Simulation summary

[GAM] orthorhombic AgGaS₂, (010) surface plane, 11.9 Å thick (remark: doubtful: it includes the strain energy of another functional's geometry): surface energy σ = 0.3 J/m^2
[HSE06] monoclinic Sr₂Zr₃O₈ (C2/m, No. 12), scandium at the zirconium position (site 2 of 2), on 1 of 6 sublattice sites: calculated maximum bandgap in the neighbourhood of the Fermi energy = 4.786 eV, total spin moment per cell = 1 μB, maximum site-projected spin moment = 0.212 μB
[PBEsol] Rb2RuI6 (Fm-3m), (111) surface, 12.7 Å film: magnetic moment per atom = 0.2 μB/atom
[r2SCAN+D3(BJ)-ATM] orthorhombic Nb₃W₃Mo₂ (Immm, No. 71): electronic density of states near the Fermi level (within about 0.4 eV) = 0.494 states/eV per atom
[HSE06] trigonal Cd₂HgSe₂Te (P3m1, No. 156), (112̄0) surface plane, 6.6 Å thick: calculated band gap E_g = 2.0 eV
[HSE06] monoclinic Cs₂Po₅ (C2/m, No. 12) (remark: doubtful: it includes the strain energy of another functional's geometry): ΔH_f = -0.6 eV atom⁻¹
[r2SCAN+rVV10] orthorhombic NiAl₃ (Pnma, No. 62), arsenic at the aluminum position (3-fold site), on 1 of 24 sublattice sites: electronic density of states near the Fermi level (within about 0.4 eV) = 0.265 states/eV per atom
[mBEEF] orthorhombic HfTi₂C (Cmmm, No. 65), (100) surface plane, 6.9 Å thick: work function Φ = 4.1 eV
[r2SCAN] hexagonal CsVI₃ (P6₃/mmc, No. 194), (101̄0) surface plane, 6.9 Å thick (remark: not the ground state): electron affinity χ = 2.2 eV
[r2SCAN] trigonal MgCd₂HgS₄ (P3m1, No. 156), neutral antisite sulfur on the mercury sublattice, calculated in a cell of 32 atoms: calculated maximum bandgap in the neighbourhood of the Fermi energy = 1.182 eV, calculated E_gap (HOMO-LUMO) = 1.182 eV
[LDA] rhombohedral Zr₃TiTe₈ (R3̄m, No. 166) (remark: doubtful: it includes the strain energy of another functional's geometry): ΔH_f = -0.8 eV atom⁻¹
[MACE-MPA-0 (machine-learned potential)] tetragonal BeCdPb₂As₄ (I4̄2m, No. 121): ΔH_f = 0.0 eV atom⁻¹
[r2SCAN] monoclinic Ti₆O (C2/m, No. 12), carbon at the oxygen position, on 1 of 4 sublattice sites: electronic density of states near the Fermi level (within about 0.4 eV) = 0.797 states/eV per atom
[PBEsol] LaPtBi (P63mc), (11-20) surface, 7.1 Å film: surface energy σ = 1.0 J/m^2
[PBEsol] tetragonal Sr₂GeO₄ (I4/mmm, No. 139), neutral interstitial strontium, calculated in a cell of 35 atoms: calculated maximum bandgap in the neighbourhood of the Fermi energy = 2.229 eV, calculated E_gap (HOMO-LUMO) = 1.016 eV
[r2SCAN] orthorhombic Hf₅Ga₂Sb (Fmmm, No. 69), neutral interstitial hafnium, calculated in a cell of 32 atoms: electronic density of states near the Fermi level (within about 0.4 eV) = 0.778 states/eV per atom
[r2SCAN] orthorhombic MnCo₃Ga₂ (Cmmm, No. 65): magnetic moment per atom = 0.9 μB/atom
[SevenNet-l3i5 (machine-learned potential)] tetragonal HfGeO₄ (I4₁/a, No. 88), lanthanum at the hafnium position, on 1 of 4 sublattice sites: energy of substitution = 2.9 eV
[LDA] tetragonal Sr₂Ca₂SbBiO (I4mm, No. 107) (remark: doubtful): average high-frequency dielectric constant = 11.20, direction-averaged n(0) = 3.347
[r2SCAN] cubic NiAl₁₂ (Im3̄, No. 204), neutral nickel vacancy, calculated in a cell of 52 atoms: electronic density of states near the Fermi level (within about 0.4 eV) = 0.372 states/eV per atom
[PBEsol] FeZn2Ga6 (P-62m): ΔH_f = 0.0 eV atom⁻¹
[PBEsol] CoPt₂Cu, thin (110)-oriented layer, around 8 angstroms thick, outermost cobalt swapped out for rhodium: magnetic moment per atom = 0.5 μB/atom
[HSE06] orthorhombic Au₂CuSn₃ (Cmcm, No. 63): ΔH_f = -0.1 eV atom⁻¹
[SevenNet-0 (machine-learned potential)] triclinic Cu₃Ta₂O₈ (P1̄, No. 2) (remark: not the ground state): K_0 = 78 GPa
[HSE06] MoRh2 (Pnma), (100) surface, 7.1 Å film: work function Φ = 4.6 eV
[r2SCAN] rhombohedral Co₃AuSb₁₂ (R3̄, No. 148), neutral antisite gold on the antimony sublattice (next to 2 Co), calculated in a cell of 32 atoms: electronic density of states near the Fermi level (within about 0.4 eV) = 0.329 states/eV per atom
[PET-MAD-S 1.6 (machine-learned potential)] Mg2TaN3 (C2/m), (010) surface, 9.2 Å film: surface energy σ = 3.3 J/m^2
[MS-B86bl] tetragonal HfAuAg (P4/nmm, No. 129), gallium at the gold position, on 1 of 8 sublattice sites (remark: doubtful: it includes the strain energy of another functional's geometry): energy of substitution = 0.6 eV
[r2SCAN] monoclinic Zn₂₅Cd₂ (Cm, No. 8), distant pair: minimum distance between the two cadmium atoms = 4.517 Å
[SevenNet-l3i5 (machine-learned potential)] monoclinic Ca₂Ni₂Ge (C2/c, No. 15): lowest zone-centre optic mode frequency (negative when imaginary) = 92.32 1/cm
[r2SCAN] rhombohedral LaZnAsN (R3m, No. 160), (112̄0) surface plane, 7.9 Å thick: electronic density of states near the Fermi level (within about 0.2 eV) = 0.656 states/eV per atom
[PBEsol] TiMoC, (11-20) film, about 8 Å thick, with Al for the outermost Ti: electronic density of states near the Fermi level (within about 0.2 eV) = 0.822 states/eV per atom